{"formula": "2H-WSe2", "case": "Pd interstitial", "xc": "DD-RSH-CAM", "shortest Pd–Se bond length, q = 0 [angstrom]": 2.33}